1. monoclinic Pt₆Cu₅In (space group P2/m): DFT (r2SCAN) unscreened Drude plasma energy 6.12 eV, smallest eigenvalue of the unscreened plasma frequency tensor 5.88 eV, plasmonic FOM (−Re ε/Im ε) at 633 nm 0.43, total solar absorptance of an opaque surface 33 %, visible transmittance T_vis at a film thickness of 10 nm 27 %, energy width ΔE of the hyperbolic window 0.00 eV
2. tetragonal Pd₅CuAg₂ (space group I4/mmm): DFT (r2SCAN) unscreened Drude plasma energy 5.68 eV, smallest eigenvalue of the unscreened plasma frequency tensor 5.42 eV, plasmonic FOM (−Re ε/Im ε) at 633 nm 0.67, total solar absorptance of an opaque surface 32 %, visible transmittance T_vis at a film thickness of 10 nm 31 %, energy width ΔE of the hyperbolic window 0.00 eV
3. hexagonal LiNi₆Si₆ (space group P6/mmm): DFT (r2SCAN) unscreened Drude plasma energy 4.00 eV, smallest eigenvalue of the unscreened plasma frequency tensor 2.51 eV, lowest plasmon energy ħω_pl 19.98 eV, plasmonic FOM (−Re ε/Im ε) at 633 nm 0.10, total solar absorptance of an opaque surface 46 %, visible transmittance T_vis at a film thickness of 10 nm 34 %
4. orthorhombic MgScHfS₄ (space group Imma): DFT (r2SCAN) unscreened Drude plasma energy 2.86 eV, smallest eigenvalue of the unscreened plasma frequency tensor 2.37 eV, lowest plasmon energy ħω_pl 1.52 eV, transparency bandwidth above the plasmon resonance 1.49 eV, total solar absorptance of an opaque surface 72 %, visible transmittance T_vis at a film thickness of 10 nm 92 %
5. ErMnNi4 (space group F-43m): DFT (r2SCAN) unscreened Drude plasma energy 3.64 eV, lowest plasmon energy ħω_pl 9.84 eV, plasmonic FOM (−Re ε/Im ε) at 633 nm 0.55, total solar absorptance of an opaque surface 35 %, visible transmittance T_vis at a film thickness of 10 nm 24 %, avg. Im ε_inter for λ from 800 to 2500 nm 52
6. Y2ZnAl3 (space group Fmmm): DFT (r2SCAN) unscreened Drude plasma energy 4.27 eV, smallest eigenvalue of the unscreened plasma frequency tensor 4.01 eV, lowest plasmon energy ħω_pl 14.24 eV, total solar absorptance of an opaque surface 46 %, visible transmittance T_vis at a film thickness of 10 nm 29 %, energy width ΔE of the hyperbolic window 0.00 eV
7. cubic Mn₂TaGa (space group Fm3̄m): DFT (r2SCAN) unscreened Drude plasma energy 3.95 eV, lowest plasmon energy ħω_pl 19.23 eV, total solar absorptance of an opaque surface 46 %, visible transmittance T_vis at a film thickness of 10 nm 27 %, avg. Im ε_inter for λ from 800 to 2500 nm 30
8. Pd2CuAl (space group P4/mmm): DFT (r2SCAN) unscreened Drude plasma energy 4.94 eV, smallest eigenvalue of the unscreened plasma frequency tensor 4.30 eV, lowest plasmon energy ħω_pl 15.98 eV, plasmonic FOM (−Re ε/Im ε) at 633 nm 0.45, total solar absorptance of an opaque surface 35 %, visible transmittance T_vis at a film thickness of 10 nm 26 %
9. SrPt4Zn8 (space group I4/mmm): DFT (r2SCAN) unscreened Drude plasma energy 5.49 eV, smallest eigenvalue of the unscreened plasma frequency tensor 4.33 eV, lowest plasmon energy ħω_pl 12.85 eV, plasmonic FOM (−Re ε/Im ε) at 633 nm 1.3, total solar absorptance of an opaque surface 30 %, visible transmittance T_vis at a film thickness of 10 nm 44 %
10. SrIn3 (space group Pmmn): DFT (r2SCAN) unscreened Drude plasma energy 4.74 eV, smallest eigenvalue of the unscreened plasma frequency tensor 1.79 eV, lowest plasmon energy ħω_pl 10.85 eV, plasmonic FOM (−Re ε/Im ε) at 633 nm 0.16, total solar absorptance of an opaque surface 34 %, visible transmittance T_vis at a film thickness of 10 nm 17 %
11. La2MgIn3 (space group Fmmm): DFT (r2SCAN) unscreened Drude plasma energy 2.62 eV, smallest eigenvalue of the unscreened plasma frequency tensor 2.35 eV, lowest plasmon energy ħω_pl 11.55 eV, plasmonic FOM (−Re ε/Im ε) at 633 nm 0.21, total solar absorptance of an opaque surface 45 %, visible transmittance T_vis at a film thickness of 10 nm 26 %
12. orthorhombic FeNiRh (space group Imm2): DFT (r2SCAN) unscreened Drude plasma energy 5.28 eV, smallest eigenvalue of the unscreened plasma frequency tensor 5.18 eV, plasmonic FOM (−Re ε/Im ε) at 633 nm 0.21, total solar absorptance of an opaque surface 36 %, visible transmittance T_vis at a film thickness of 10 nm 16 %, energy width ΔE of the hyperbolic window 0.00 eV
13. MgPt6In (space group P4/mmm): DFT (r2SCAN) unscreened Drude plasma energy 5.47 eV, smallest eigenvalue of the unscreened plasma frequency tensor 5.34 eV, lowest plasmon energy ħω_pl 23.08 eV, total solar absorptance of an opaque surface 35 %, visible transmittance T_vis at a film thickness of 10 nm 13 %, energy width ΔE of the hyperbolic window 0.00 eV
14. hexagonal YCu₂Sn (space group P6₃/mmc): DFT (r2SCAN) unscreened Drude plasma energy 4.16 eV, smallest eigenvalue of the unscreened plasma frequency tensor 2.83 eV, lowest plasmon energy ħω_pl 13.45 eV, total solar absorptance of an opaque surface 48 %, visible transmittance T_vis at a film thickness of 10 nm 27 %, energy width ΔE of the hyperbolic window 0.00 eV
15. orthorhombic CaRhGe₂ (space group Cmcm): DFT (r2SCAN) unscreened Drude plasma energy 4.98 eV, smallest eigenvalue of the unscreened plasma frequency tensor 3.70 eV, lowest plasmon energy ħω_pl 14.06 eV, plasmonic FOM (−Re ε/Im ε) at 633 nm 0.30, total solar absorptance of an opaque surface 41 %, visible transmittance T_vis at a film thickness of 10 nm 39 %
16. rhombohedral Ca₃Mg₂Ni₇ (space group R3̄m): DFT (r2SCAN) unscreened Drude plasma energy 2.66 eV, smallest eigenvalue of the unscreened plasma frequency tensor 2.33 eV, lowest plasmon energy ħω_pl 10.38 eV, plasmonic FOM (−Re ε/Im ε) at 633 nm 0.42, total solar absorptance of an opaque surface 38 %, visible transmittance T_vis at a film thickness of 10 nm 31 %
17. tetragonal LiHfAl₆ (space group P4/mmm): DFT (r2SCAN) unscreened Drude plasma energy 5.98 eV, smallest eigenvalue of the unscreened plasma frequency tensor 5.79 eV, lowest plasmon energy ħω_pl 15.94 eV, total solar absorptance of an opaque surface 35 %, visible transmittance T_vis at a film thickness of 10 nm 11 %, energy width ΔE of the hyperbolic window 0.00 eV
18. tetragonal CoRh₃Ga₂ (space group P4/mmm): DFT (r2SCAN) unscreened Drude plasma energy 4.40 eV, smallest eigenvalue of the unscreened plasma frequency tensor 3.97 eV, lowest plasmon energy ħω_pl 19.54 eV, total solar absorptance of an opaque surface 44 %, visible transmittance T_vis at a film thickness of 10 nm 19 %, energy width ΔE of the hyperbolic window 0.00 eV
19. YMg2Ga (space group P4/mmm): DFT (r2SCAN) unscreened Drude plasma energy 4.90 eV, smallest eigenvalue of the unscreened plasma frequency tensor 4.17 eV, lowest plasmon energy ħω_pl 12.85 eV, total solar absorptance of an opaque surface 38 %, visible transmittance T_vis at a film thickness of 10 nm 20 %, energy width ΔE of the hyperbolic window 0.00 eV
20. hexagonal NbAuAl (space group P6̄m2): DFT (r2SCAN) unscreened Drude plasma energy 3.03 eV, smallest eigenvalue of the unscreened plasma frequency tensor 2.91 eV, lowest plasmon energy ħω_pl 13.89 eV, total solar absorptance of an opaque surface 46 %, visible transmittance T_vis at a film thickness of 10 nm 21 %, energy width ΔE of the hyperbolic window 0.00 eV
21. SrYGa2 (space group P4/mmm): DFT (r2SCAN) unscreened Drude plasma energy 4.53 eV, smallest eigenvalue of the unscreened plasma frequency tensor 3.53 eV, lowest plasmon energy ħω_pl 12.61 eV, plasmonic FOM (−Re ε/Im ε) at 633 nm 0.12, total solar absorptance of an opaque surface 40 %, visible transmittance T_vis at a film thickness of 10 nm 21 %
22. hexagonal LaCo₃Si₂ (space group P6/mmm): DFT (r2SCAN) unscreened Drude plasma energy 4.13 eV, smallest eigenvalue of the unscreened plasma frequency tensor 2.49 eV, lowest plasmon energy ħω_pl 15.63 eV, plasmonic FOM (−Re ε/Im ε) at 633 nm 0.18, total solar absorptance of an opaque surface 44 %, visible transmittance T_vis at a film thickness of 10 nm 33 %
23. NiIrSi2 (space group Pmm2): DFT (r2SCAN) unscreened Drude plasma energy 4.80 eV, smallest eigenvalue of the unscreened plasma frequency tensor 3.84 eV, lowest plasmon energy ħω_pl 22.64 eV, total solar absorptance of an opaque surface 50 %, visible transmittance T_vis at a film thickness of 10 nm 22 %, energy width ΔE of the hyperbolic window 0.07 eV
24. MnPt2Cu (space group P4/mmm): DFT (r2SCAN) unscreened Drude plasma energy 5.53 eV, plasmonic FOM (−Re ε/Im ε) at 633 nm 0.03, total solar absorptance of an opaque surface 37 %, visible transmittance T_vis at a film thickness of 10 nm 19 %, avg. Im ε_inter for λ from 800 to 2500 nm 36